First-principles data

Formula & Space group & System & Theory & Remark & Result \\
\hline
BiCl⁺ + O + 2e⁻ channel in electron ionization of gaseous BiOCl & - & - & CCSD(T)//ωB97X-D3(BJ) & not checked against measurements & thermodynamic threshold (T = 0 K) 11.69 eV \\
oxygen-deficient Ga-doped rutile TiO2 (2 Ti-site Ga and 1 O vacancy in 8 f.u.) & - & lowest-energy configuration found, (101) film epitaxially strained to IrO2, space group P1, ideal rutile axes, single domain at 0 K and constant strain & r²SCAN+rVV10 with PBEsol's Born charges and ε∞ & this method missed its lab check; for one orientation of the dopants; undoped rutile TiO2 comes out much too soft & Tr(ε_static)/3 76.8; static ε_r perpendicular to the film surface 74.6; static relative permittivity along the a axis 101; static dielectric constant along b 76.8; zero-frequency relative permittivity for E ∥ c 52.5 \\
transition state for the gas-phase protolysis reaction MoF6 + HCOOH → Mo(HCOO)F5 + HF & - & reaction path with 2S+1 = 1 & ωB97X-V & - & unsigned imaginary frequency ν_i 80 cm^-1; net Hirshfeld charge on the first reactant moiety -0.05 e \\
H_O in a-InGaO (In:Ga = 3:1) & - & H bound to a pair of In atoms at distances of 1.78 and 2.36 Å, q = -1, no O closer to H than the one at 2.54 Å & r²SCAN & a learned potential made the glass; this method's wavenumbers just missed their lab check & highest H vibrational frequency in the harmonic approximation 1599 cm^-1; QTAIM charge of H -0.44 e \\
SiClBrI⁺ + Cl + 2e⁻ channel in electron ionization of gaseous SiCl2BrI & - & - & ωB97M-V//ωB97X-D3(BJ) & not checked against measurements & thermodynamic threshold (T = 0 K) 12.02 eV \\
Co substituting for Si at the coincidence interface of B20 CoSi(001) with Ti(0001) & - & one antisite atom per 1.15 nm², matched at 6:15 surface cells, rotated by 0°, Ti strained by 3.4% and -0.5% & PBEsol & the same calculation in r2SCAN missed its lab check; an idealized interface, with no sites tried inside the Ti; the partner has distorted; a lower structure may exist; the interface was relaxed in a higher electronic state; the conductor would break within itself first & Rice–Wang change in the work of separation per antisite atom on the CoSi fracture surface (negative if embrittling) 0.33 eV \\
gas-phase dissociation SiH3Ph → SiH3 + Ph & - & - & CCSD(T)//ωB97X-D3(BJ) & not checked against measurements & BDE at 0 K 4.16 eV \\
monoclinic HfO2(001) sandwiched between TiN(111) electrodes & - & model's 60 N atoms bonded to six Ti in the electrode in a stack & PBEsol on r²SCAN geometries & atoms' shifts narrowly missed their lab check; one small model of the interface & mean initial-state N 1s BE shift vs. the mean BE inside the electrode 0.21 eV; minimum initial-state N 1s core-level shift relative to the mean line inside the electrode -0.07 eV; highest nitrogen 1s core-level binding-energy shift (initial state) from the average over the interior of the electrode 0.46 eV \\
AlNi & Pm-3m & substitutional Ru on the Ni sublattice at an anti-phase boundary on (112), rigid-body shift (1/2)[11-1] & RPBE on r²SCAN geometries & not checked against measurements & segregation energy at the site closest to the fault plane (negative = bound) 0.090 eV; E_seg at the most stable site near the fault, negative for binding -0.073 eV \\
amorphous InGaZnO4 of low density (5.24 g/cm³) & - & In atom (neighbours O at 2.01, 2.04, 2.11 and 2.12 Å; nearest metal Ga at 3.05 Å; 2.68 Å from the defect) at an O vacancy (charge +1; the missing O was bonded to 1 In, 2 Ga and 1 Zn; nearest metals Ga at 1.8 Å, Ga at 1.9 Å, In at 2.7 Å, Zn at 2.9 Å and Zn at 3.7 Å) & LAK on r²SCAN geometries & a learned potential made the glass; this form is never the stable one in HSE06 & atomic s spin population ρ_s in the PAW sphere -0.003 electrons; n_p↑ − n_p↓ within the atomic PAW sphere -0.003 electrons; on-site d spin population (PAW sphere) 0.002 electrons \\
hydrogenated amorphous silicon, with 10% H (modelled as H12Si108) & - & one triplet O2 molecule, at one cell's lowest site, centred 2.22 Å from the nearest atom of the undisturbed glass, closest contact O to H 2.35 Å & PBE0-D3(BJ) on r²SCAN+rVV10 geometries & not checked against measurements; a learned potential made the glass; the search can miss sites where the gas takes an electron or reacts; for the intact gas, which may also react with the glass & binding energy of the dissolved species in the host (free gas as zero, negative if bound) 0.11 eV \\
hydrolysis of Si(OSiH3)2(OH)-NHSiH3 (a SiON cluster model) at the Si-N bond by liquid water & - & associative reaction in pure water with 3 more waters included explicitly & r²SCAN-D4/SMD//B3LYP-D4 & this method missed its lab check; ωB97M-V's Si-N barriers are far below those from measured etch rates & largest free energy barrier at 25 °C measured from the reactants or any preceding minimum 67.8 kJ/mol; log10 of the reaction rate per bond in 1/s from the Eyring equation for pure water at 25 °C 0.9 \\
gas-phase dissociation SiH2=NH⁻ → SiHNH⁻ + H & - & parent molecule: silanimine & ωB97M-V//ωB97X-D3(BJ) & not checked against measurements & reaction energy for dissociation at 0 K 2.07 eV \\
gaseous Ir(allyl)(CO) & - & name: (allyl)(carbonyl)iridium & binary-encounter-Bethe (BEB) theory on Hartree-Fock orbitals with an ωB97M-V threshold & not checked against measurements; Hartree-Fock's electronic state may differ from DFT's & total cross section for ionization by electron impact at 50 eV 15.9 Å²; total cross section for ionization by electron impact at 70 eV 16.8 Å²; total cross section for ionization by electron impact at 100 eV 16.4 Å²; total cross section for ionization by electron impact at 200 eV 13.3 Å²; total cross section for ionization by electron impact at 500 eV 7.90 Å²; total cross section for ionization by electron impact at 1000 eV 4.82 Å² \\
TiN & Fm-3m & under equibiaxial tensile strain in the (100) plane, relaxed along the normal & r²SCAN & past the first instability in r2SCAN & bond distance r_Ti–N (bond with the largest elongation, ε_biaxial = 18%) 2.497 angstrom; bond distance r_Ti–N (bond with the largest elongation, ε_biaxial = 20%) 2.539 angstrom \\
Ru & P63/mmc & cleavage through a sheet of interstitial F in the (0001) plane, 3.95 F per nm² or 1 per 4 primitive cells of the plane, neutral cell, cut between atomic planes 2.13 Å apart & r²SCAN+rVV10 on r²SCAN geometries & not checked against measurements & change in relaxed cleavage energy per fluorine atom (energy of segregation from the crystal to the cleaved surface, negative means embrittlement) -5.93 eV; relaxed (W_sep − W_sep,pure)/W_sep,pure -57.5 %; energy per unit cross-sectional area to cleave into two relaxed surfaces 2.78 J/m² \\
WSi2 & I4/mmm & free-standing 0.82 nm diameter [110] nanowire, 18 atoms per repeat, as W6Si12 & PBEsol on rescaled r²SCAN geometries & this method missed its lab check on elements' work functions; partly reconstructed from the ideal cut & workfunction ϕ 4.67 eV \\
aqueous etch step in which HF and H3O⁺ together break the Si-O bond of the Hf-silicate cluster Si(OH)3-OHf(OH)3 & - & 3 additional explicit water molecules, 1 M preassociated etchant, associative pathway & PBE0-D3(BJ)/SMD//B3LYP-D4 & this method missed its lab check; the metal has fewer neighbors than in many solids, so may react far more easily than its film; the metal may hold too few waters; forms with a further bridge, which can be much lower, were left out & largest free energy barrier at 25 °C measured from the reactants or any preceding minimum 62.2 kJ/mol; log10 of the per-bond transition state theory rate in s⁻¹ at 25 °C with 1 M preformed etchant complex 1.9 \\
β-Si3N4(0001) (NH2: 6.0/nm², NH: 6.0/nm²) & - & reaction N-SiH(NMe2)2* + NH2 → N-Si(NMe2)2* + NH3 (hydrogen abstraction by a radical; following N-H* + SiH(NMe2)3 → N-SiH(NMe2)2* + HNMe2; the grafted Si is bonded to one NH of the surface), A_cell = 1.50 nm² & HSE06-D3(BJ)//r²SCAN+rVV10 with a CCSD(T) cluster correction & not checked against measurements; no other adsorption site was searched & reactant E_ad (negative for exothermic adsorption) -0.08 eV \\
hydroxylated β-Ga2O3(010), with 5.8 terminal OH and 5.8 bridging OH per nm², after replacing 2.9 OH per nm² by F & - & 1.37 nm² cell & r²SCAN+rVV10 & from a provisional projection & average ICOHP of the F-Ga bonds for added F coordinated to 1 Ga -6.25 eV; average covalent bond order ICOBI between F and Ga for newly added F bonded to 1 Ga 0.55 \\
amorphous InGaZnO_x (In/Ga/Zn molar ratio 5/1/3) & - & In atom (neighbours O at 2.08, 2.15, 2.18, 2.22, 2.31 and 2.37 Å; nearest metal Zn at 3.01 Å; 2.67 Å from the defect) at interstitial H (charge 0; as H on metal; nearest metals Zn at 1.7 Å, In at 2.7 Å, In at 2.9 Å, Zn at 2.9 Å and In at 3.5 Å) & HSE06 on r²SCAN geometries & a learned potential made the glass; the structure isn't a minimum in HSE06; this method's Ga and In couplings were 30 to 70% too small in two measured radicals; the isotropic part lacks core polarization; this form is never the stable one in HSE06 & ¹¹⁵In Fermi contact hyperfine coupling -83.5 MHz; smallest-magnitude principal value of the ¹¹⁵In hyperfine tensor -81.4 MHz; ¹¹⁵In A-tensor principal value (middle by absolute value) -83.4 MHz; ¹¹⁵In A-tensor principal value (largest by absolute value) -85.7 MHz \\
Al on Hf's site in a stack of amorphous HfO2 between W(110) electrodes with 6.2 more O per nm² & - & 9.3 Å from the electrode's outer plane at interface 2, in the amorphous HfO2, at a site bonded to 7 O, 8.8×10¹³ per cm² & r²SCAN & one site in one model; not checked against measurements & defect formation energy with E_F at the electrode's Fermi level, referenced to bulk fcc Al and hcp Hf 0.49 eV \\
Cu2O(100) with 5.6 bridging OH per 100 Å² (model for the native oxide on copper) & - & reaction OH* + BuSH → SBu* + H2O (BuSH = butanethiol), 1.43 nm² periodic slab, gas held at 10 Pa & transition-state theory on HSE06-D3(BJ)//r²SCAN+rVV10 & r2SCAN+rVV10 missed its lab check on sticking probabilities & log10 of the net rate per site in s⁻¹ at 150 °C, for this reaction in the absence of competing ones 1.4; log10 of the net rate per site in s⁻¹ at 250 °C, for this reaction in the absence of competing ones 1.0; log10 of the net rate per site in s⁻¹ at 350 °C, for this reaction in the absence of competing ones 0.7; log10 of the net rate per site in s⁻¹ at 450 °C, for this reaction in the absence of competing ones 0.6 \\
Cl⁻ production by DEA to gas-phase AsFCl with AsF as the neutral fragment & - & - & ωB97M-V//ωB97X-D3(BJ) & not checked against measurements & thermodynamic threshold (T = 0 K) -0.26 eV \\